{"compound": "Ag6InSn", "space_group": "P4/mmm, tetragonal", "system": "Cd_In, 1 in 4", "method": "AM05", "density of states within about 0.4 eV of the Fermi energy [states/eV per atom]": 0.300}
{"compound": "ditantalum silicide", "space_group": "I4/mcm, tetragonal", "system": "Ni_Si, 1 in 8", "method": "r2SCAN+rVV10", "density of states within about 0.4 eV of the Fermi energy [states/eV per atom]": 0.522}
{"compound": "Si4TaW", "space_group": "P-1, triclinic", "method": "PBEsol", "density of states within about 0.4 eV of the Fermi energy [states/eV per atom]": 0.240, "polycrystalline shear modulus in the Voigt-Reuss-Hill approximation [GPa]": 173.1, "isotropic Young's modulus in the Voigt–Reuss–Hill (VRH) scheme [GPa]": 407.8, "Hill-averaged Poisson ratio": 0.178, "aggregate compressional wave velocity V_P [km/s]": 6.811, "transverse sound velocity v_t of the polycrystalline aggregate [km/s]": 4.262}
{"compound": "Ag4CdLi2Mg", "space_group": "R-3m, rhombohedral", "system": "In_Cd, 1 in 4", "method": "PBE", "density of states within about 0.4 eV of the Fermi energy [states/eV per atom]": 0.310}
{"compound": "Al2BLaRu2", "space_group": "P4/mmm, tetragonal", "method": "r2SCAN", "density of states within about 0.4 eV of the Fermi energy [states/eV per atom]": 0.377}
{"compound": "rocksalt titanium nitride", "system": "V_N⁰, 32-atom cell", "method": "PBE", "density of states within about 0.4 eV of the Fermi energy [states/eV per atom]": 0.434}
{"compound": "zirconium ruthenium phosphide", "space_group": "Pnma, orthorhombic", "method": "r2SCAN", "density of states within about 0.4 eV of the Fermi energy [states/eV per atom]": 0.516}
{"compound": "delta′-niobium nitride", "system": "C_N, 1 in 18", "method": "PBEsol", "density of states within about 0.4 eV of the Fermi energy [states/eV per atom]": 0.239}
{"compound": "MoS2Te2Ti", "space_group": "P-6m2, hexagonal", "system": "As_Te, 1 in 8", "method": "PBE+D3(BJ)", "density of states within about 0.4 eV of the Fermi energy [states/eV per atom]": 0.643, "spin polarization near E_F [%]": 9.74, "total spin magnetic moment of the cell [Bohr magnetons]": 0.866, "highest spin magnetic moment among all atomic sites [Bohr magnetons]": 0.181}
{"compound": "GeSiW", "space_group": "I4mm, tetragonal", "system": "As_Ge, 1 in 9", "method": "PBEsol", "density of states within about 0.4 eV of the Fermi energy [states/eV per atom]": 0.211}
{"compound": "MoSi8W3", "space_group": "P2/m, monoclinic", "system": "Mn_W (site 1 of 2), 1 in 6", "method": "PBE", "density of states within about 0.4 eV of the Fermi energy [states/eV per atom]": 0.170, "spin polarization near E_F [%]": 25.63, "total spin magnetic moment of the cell [Bohr magnetons]": 0.875, "highest spin magnetic moment among all atomic sites [Bohr magnetons]": 1.042}
{"compound": "TiNiCd", "space_group": "P-62m", "system": "Au substituting for Ni (next to 3 Cd, 2 Ni and 6 Ti), 16.7% Au", "method": "r2SCAN", "density of states within about 0.4 eV of the Fermi energy [states/eV per atom]": 0.871}
{"compound": "O12ReW3", "space_group": "P4/mmm, tetragonal", "system": "H_O (site 2 of 5), 1 in 24", "method": "PBE", "density of states within about 0.4 eV of the Fermi energy [states/eV per atom]": 0.152}
{"compound": "TaNbW2C4", "space_group": "P3m1", "method": "AM05", "density of states within about 0.4 eV of the Fermi energy [states/eV per atom]": 0.347}
{"compound": "B2MgSi2", "space_group": "Pnnm, orthorhombic", "method": "revPBE", "density of states within about 0.4 eV of the Fermi energy [states/eV per atom]": 0.276}
{"compound": "N3Ti2Zr", "space_group": "I4/mmm, tetragonal", "system": "V_N⁰ (next to 2 Ti and 4 Zr), 30-atom cell", "method": "r2SCAN+D3(BJ)", "density of states within about 0.4 eV of the Fermi energy [states/eV per atom]": 0.402}